First-principles data

crystal  space group  system  theory  net unpaired spin inside the atomic Voronoi polyhedron [electrons]
diamond cubic Si  Fd-3m  interstitial C next to interstitial N, charge 0, spin 1/2, about Cs symmetry, nucleus: Si with 1 C at 1.79 Å and 3 Si at 2.33 to 2.39 Å, 1.79 Å from the atom with the most spin  r2SCAN on HSE06 geometries  0.010